Simulation summary

r²SCAN gives orthorhombic Co3Mn2Ge (space group Cmmm) an occupation n_4p per Ge atom of 3.2 and an occupied Ge 4p band centre relative to EF of -4.49 eV.
r²SCAN+U predicts that monoclinic Mn2ZnBaF8 (space group P2/m) has an occupation n_5p per Ba atom of 5.9, a band center ε_5p − E_VBM of occupied Ba states of -10.69 eV, an occupation n_3d per Zn atom of 10, a band center ε_3d − E_VBM of occupied Zn states of -4.36 eV, an occupation n_3d per Mn atom of 5.1 and a band center ε_3d − E_VBM of occupied Mn states of -1.84 eV.
r²SCAN predicts that monoclinic BiNa2AtO6 (space group P21/c) has an occupation n_6s per Bi atom of 1.0, a band center ε_6s − E_VBM of occupied Bi states of -9.26 eV, an occupation n_6p per Bi atom of 1.1, a band center ε_6p − E_VBM of occupied Bi states of -4.60 eV, an occupation n_6p per At atom of 1.9 and a band center ε_6p − E_VBM of occupied At states of -5.74 eV.
r²SCAN predicts that cubic Zn4FeTi (space group F-43m) has an occupation n_3d per Ti atom of 3.2, an occupied Ti 3d band centre relative to EF of -1.65 eV, an occupation n_3d per Fe atom of 6.8, an occupied Fe 3d band centre relative to EF of -2.77 eV, an occupation n_3d per Zn atom of 10 and an occupied Zn 3d band centre relative to EF of -8.03 eV.
r²SCAN+rVV10 predicts that rhombohedral LaTlK2I6 (space group R3) has an occupation n_4f per La atom of 0.2, a band center ε_4f − E_VBM of occupied La states of -0.87 eV, an occupation n_5p per I atom of 5.5 and a band center ε_5p − E_VBM of occupied I states of -1.21 eV.
r²SCAN+rVV10 gives orthorhombic Ta4InTe6Se2 (space group Imm2) an occupation n_5s per In atom of 1.1, a band center ε_5s − E_VBM of occupied In states of -6.74 eV, an occupation n_5p per In atom of 1.8, an occupation n_5d per Ta atom of 4.0, a band center ε_5d − E_VBM of occupied Ta states of -2.44 eV and an occupation n_5s per Te atom of 1.7.
r²SCAN predicts that tetragonal AgPd3Zr6Hf2 (space group P4/mmm) has an occupation n_4d per Ag atom of 9.7 and an occupied Ag 4d band centre relative to EF of -5.33 eV.
r²SCAN+rVV10 gives triclinic C3H10CuO8 (space group P-1) an occupation n_3d per Cu atom of 9.2, a band center ε_3d − E_VBM of occupied Cu states of -2.04 eV, an occupation n_1s per H atom of 0.4, a band center ε_1s − E_VBM of occupied H states of -7.29 eV, an occupation n_2p per C atom of 2.2 and a band center ε_2p − E_VBM of occupied C states of -6.16 eV.
r²SCAN predicts that monoclinic V3LaO9 (space group P21/m) has an occupation n_5d per La atom of 1.0, a band center ε_5d − E_VBM of occupied La states of -2.82 eV, an occupation n_4f per La atom of 0.2, a band center ε_4f − E_VBM of occupied La states of -1.86 eV, an occupation n_3d per V atom of 2.9 and a band center ε_3d − E_VBM of occupied V states of -3.14 eV.
r²SCAN gives Ti4InC3 (space group P63/mmc) an occupation n_3d per Ti atom of 2.8, an occupied Ti 3d band centre relative to EF of -2.81 eV, an occupation n_5s per In atom of 1.2, an occupied In 5s band centre relative to EF of -5.49 eV, an occupation n_5p per In atom of 2.3 and an occupied In 5p band centre relative to EF of -2.90 eV.
r²SCAN predicts that tetragonal ZnRh3Nb2 (space group P4/mmm) has an occupation n_4d per Nb atom of 4.1, an occupied Nb 4d band centre relative to EF of -2.58 eV, an occupation n_4d per Rh atom of 8.3, an occupied Rh 4d band centre relative to EF of -2.81 eV, an occupation n_3d per Zn atom of 10 and an occupied Zn 3d band centre relative to EF of -7.07 eV.
r²SCAN gives monoclinic WLaO4F (space group C2/m) an occupation n_2p per F atom of 5.5, a band center ε_2p − E_VBM of occupied F states of -1.76 eV, an occupation n_2p per O atom of 4.7 and a band center ε_2p − E_VBM of occupied O states of -1.73 eV.
r²SCAN gives orthorhombic PdYbGe2 (space group Immm) an occupation n_5d per Yb atom of 1.9, an occupied Yb 5d band centre relative to EF of -3.94 eV, an occupation n_4f per Yb atom of 13.7, an occupied Yb 4f band centre relative to EF of -0.30 eV, an occupation n_4d per Pd atom of 9.2 and an occupied Pd 4d band centre relative to EF of -3.97 eV.
r²SCAN predicts that Hf3Mn2In3 (space group P-62m) has an occupation n_5d per Hf atom of 3.2, an occupied Hf 5d band centre relative to EF of -2.06 eV, an occupation n_3d per Mn atom of 5.6, an occupied Mn 3d band centre relative to EF of -2.65 eV, an occupation n_5s per In atom of 1.1 and an occupied In 5s band centre relative to EF of -6.27 eV.
r²SCAN+rVV10 predicts that triclinic C12H12Cl2N2O3 (space group P-1) has an occupation n_2p per C atom of 2.6, a band center ε_2p − E_VBM of occupied C states of -5.21 eV, an occupation n_1s per H atom of 0.7, a band center ε_1s − E_VBM of occupied H states of -5.67 eV, an occupation n_2p per O atom of 4.5 and a band center ε_2p − E_VBM of occupied O states of -4.11 eV.
r²SCAN+rVV10 gives triclinic Pb2Cs6O5 (space group P-1) an occupation n_2p per O atom of 5.2 and a band center ε_2p − E_VBM of occupied O states of -1.18 eV.
r²SCAN gives SrAl3CmO7 (space group Cmm2) an occupation n_2p per O atom of 5.2 and a band center ε_2p − E_VBM of occupied O states of -2.45 eV.
r²SCAN predicts that orthorhombic Cu2Mg5La (space group Immm) has an occupation n_5d per La atom of 2.7, an occupied La 5d band centre relative to EF of -1.44 eV, an occupation n_4f per La atom of 0.1, an occupied La 4f band centre relative to EF of -1.19 eV, an occupation n_3d per Cu atom of 9.8 and an occupied Cu 3d band centre relative to EF of -3.12 eV.
r²SCAN+rVV10 gives monoclinic AuK4Br2Cl (space group P2/m) an occupation n_3p per K atom of 6.0, a band center ε_3p − E_VBM of occupied K states of -12.41 eV, an occupation n_5d per Au atom of 9.9, a band center ε_5d − E_VBM of occupied Au states of -1.14 eV, an occupation n_4p per Br atom of 5.8 and a band center ε_4p − E_VBM of occupied Br states of -1.51 eV.
r²SCAN+rVV10 gives monoclinic OsOCl4 (space group P21/c) an occupation n_5d per Os atom of 5.5, a band center ε_5d − E_VBM of occupied Os states of -4.96 eV, an occupation n_2p per O atom of 4.3, a band center ε_2p − E_VBM of occupied O states of -5.66 eV, an occupation n_3p per Cl atom of 5.2 and a band center ε_3p − E_VBM of occupied Cl states of -2.67 eV.
r²SCAN gives monoclinic GaNiSc4 (space group C2/c) an occupation n_4p per Ga atom of 2.9 and an occupied Ga 4p band centre relative to EF of -1.84 eV.
r²SCAN gives Sr4Ca3Ir2 (space group C2/m) an occupation n_5d per Ir atom of 8.9 and an occupied Ir 5d band centre relative to EF of -1.70 eV.
r²SCAN gives tetragonal ZnAu2La5 (space group I4/mcm) an occupation n_5d per La atom of 2.4, an occupied La 5d band centre relative to EF of -1.46 eV, an occupation n_4f per La atom of 0.1, an occupied La 4f band centre relative to EF of -1.32 eV, an occupation n_5d per Au atom of 9.5 and an occupied Au 5d band centre relative to EF of -5.00 eV.
r²SCAN gives LiCuThS3 (space group Cmcm) an occupation n_3d per Cu atom of 9.7, a band center ε_3d − E_VBM of occupied Cu states of -1.84 eV, an occupation n_6d per Th atom of 2.4, an occupation n_5f per Th atom of 0.7, a band center ε_5f − E_VBM of occupied Th states of -1.64 eV and an occupation n_3p per S atom of 4.7.
r²SCAN predicts that cubic Fe2ZrSc (space group Fm-3m) has an occupation n_3d per Sc atom of 1.9, an occupied Sc 3d band centre relative to EF of -1.71 eV, an occupation n_4d per Zr atom of 3.3, an occupied Zr 4d band centre relative to EF of -1.85 eV, an occupation n_3d per Fe atom of 6.9 and an occupied Fe 3d band centre relative to EF of -1.82 eV.
r²SCAN predicts that tetragonal Ru3FeSi2 (space group P4/mmm) has an occupation n_3d per Fe atom of 6.4, an occupied Fe 3d band centre relative to EF of -3.79 eV, an occupation n_4d per Ru atom of 7.6, an occupied Ru 4d band centre relative to EF of -3.04 eV, an occupation n_3p per Si atom of 2.6 and an occupied Si 3p band centre relative to EF of -5.07 eV.
r²SCAN+U gives K2LiPuBr6 (space group P21/c) an occupation n_3p per K atom of 6.0, a band center ε_3p − E_VBM of occupied K states of -12.72 eV, an occupation n_6d per Pu atom of 1.9, an occupation n_5f per Pu atom of 5.3, a band center ε_5f − E_VBM of occupied Pu states of -0.56 eV and an occupation n_4p per Br atom of 5.5.
r²SCAN predicts that trigonal In4Sb2S9 (space group P-3c1) has an occupation n_5s per In atom of 0.9, a band center ε_5s − E_VBM of occupied In states of -6.60 eV, an occupation n_5p per In atom of 1.5, an occupation n_5s per Sb atom of 1.9, a band center ε_5s − E_VBM of occupied Sb states of -7.98 eV and an occupation n_5p per Sb atom of 2.2.
r²SCAN+rVV10 predicts that Rb2CoFeSe4 (space group Fddd) has an occupation n_4p per Rb atom of 6.0, an occupied Rb 4p band centre relative to EF of -10.97 eV, an occupation n_3d per Co atom of 7.5, an occupied Co 3d band centre relative to EF of -2.88 eV, an occupation n_3d per Fe atom of 6.3 and an occupied Fe 3d band centre relative to EF of -3.73 eV.
r²SCAN predicts that triclinic Y14Ge4O29F5 (space group P1) has an occupation n_4d per Y atom of 1.1, a band center ε_4d − E_VBM of occupied Y states of -2.56 eV, an occupation n_4s per Ge atom of 0.5, a band center ε_4s − E_VBM of occupied Ge states of -6.52 eV, an occupation n_4p per Ge atom of 1.0 and a band center ε_4p − E_VBM of occupied Ge states of -3.66 eV.
r²SCAN predicts that cubic Pd2Y2O7 (space group Fd-3m) has an occupation n_4d per Y atom of 1.1, a band center ε_4d − E_VBM of occupied Y states of -3.07 eV, an occupation n_4d per Pd atom of 7.9, a band center ε_4d − E_VBM of occupied Pd states of -3.46 eV, an occupation n_2p per O atom of 4.9 and a band center ε_2p − E_VBM of occupied O states of -2.70 eV.
r²SCAN gives tetragonal In2ZnIrBa (space group P4/mmm) an occupation n_5s per In atom of 1.4, an occupied In 5s band centre relative to EF of -5.84 eV, an occupation n_5p per In atom of 2.4 and an occupied In 5p band centre relative to EF of -2.73 eV.